Simulation summary

F_O defect in melt-quenched amorphous InGaZnO4 (quench rate: 3 K/ps), mean over sites, Fermi level at the conduction band minimum, against ½F2 and ½O2 / DFT-HSE06 (remark: a learned potential made the glass; not checked against measurements; some sites trap no further electrons) / formation energy of the defect in the +1 charge state -0.72 eV
N/Ti-terminated TiN(100) with adsorbed Ti(HBr)(NH)Br / r2SCAN+rVV10//rev-vdW-DF2 (remark: the same calculation in rev-vdW-DF2 missed its lab check) / formation energy ΔEf with respect to solid titanium and gaseous HBr, NH3 and H2 -3.30 eV
molecule of N2 occupying an interstice in an amorphous oxide of In and Ga in the atomic ratio 1:2, at a site beside a void where it rests at charge 0 as an N2 molecule, with N bonded to no metal, and N bonded to no metal, Fermi level at the conduction band minimum, against N2 gas / DFT-r2SCAN (remark: a learned potential made the glass; not checked against measurements; without dispersion; one site in one model) / formation energy of the defect in the 0 charge state 2.01 eV
CH3N adsorbed on Si-terminated NiSi2(111) / rev-vdW-DF2 (remark: this method missed its lab check) / ΔE_form with CH4, NH3 and H2 gases as the energy reference 1.30 eV
Cp adsorbed on Al-terminated θ-CuAl2(001) / rev-vdW-DF2 (remark: this method missed its lab check) / formation energy relative to CH4(g) and H2(g) 4.99 eV
Ni/Si-terminated NiSi(111) with adsorbed Ni(CH2CHCH) / r2SCAN+rVV10//rev-vdW-DF2 (remark: the same calculation in rev-vdW-DF2 missed its lab check) / E_form (ref. Ni(s), CH4(g), H2(g)) 1.87 eV
interstitial hydrogen in amorphous indium gallium zinc oxide (In:Ga:Zn = 2:2:1), mean over 3 sites with 1 In around the site, Fermi level at the conduction band minimum, against ½H2 / DFT-HSE06 (remark: a learned potential made the glass; not checked against measurements) / DFE in charge state -1 (hydride only in charge state -1) 1.09 eV
adsorbed CCC on Si-terminated NbSi2(10-12) / optB88-vdW//rev-vdW-DF2 (remark: the same calculation in rev-vdW-DF2 missed its lab check; the surface itself rearranges) / formation energy relative to CH4(g) and H2(g) 4.13 eV